gaseous NHBr2, name: dibromoamine by CCSD(T)//ωB97X-D3(BJ) → vertical ionization potential 9.89 eV
an O vacancy holding two H in amorphous InGaZnO4 by DD-PBE0 (remark: a learned potential made the glass; not checked against measurements; some of its traps are shallow in r2SCAN, and may ionise in a larger cell) → σ[ε(+2/0)], site-to-site 0.23 eV, standard deviation among sites of the charge-state transition level (+2/0), after any energetically downhill hop in either charge state 0.27 eV
entrance-channel complex of the gas-phase GaF$_3$ + SiH$_4$ → Ga(SiH$_3$)F$_2$ + HF silylation, singlet spin state by ωB97X-D3(BJ) → distance between the Ga and F atoms whose bond is broken in the reaction 1.75 Å, Mayer bond order for the gallium–fluorine bond that undergoes cleavage in the reaction 0.96, distance between the H and Si atoms whose bond is broken in the reaction 1.53 Å, Mayer bond order for the hydrogen–silicon bond that undergoes cleavage in the reaction 0.73, separation of the gallium and silicon atoms between which the reaction forms a bond 2.98 Å, Ga-Si Mayer bond order (bond formed by the reaction) 0.14
the reactant complex of the gas-phase protolysis CuCl + CH3OH → Cu(CH3O) + HCl, singlet by ωB97X-D3(BJ) → distance between the Cu and Cl atoms whose bond is broken in the reaction 2.08 Å, Mayer bond order for the copper–chlorine bond that undergoes cleavage in the reaction 0.96, distance between the H and O atoms whose bond is broken in the reaction 0.96 Å, Mayer bond order for the hydrogen–oxygen bond that undergoes cleavage in the reaction 0.95, separation of the copper and oxygen atoms between which the reaction forms a bond 1.96 Å, Cu-O Mayer bond order (bond formed by the reaction) 0.35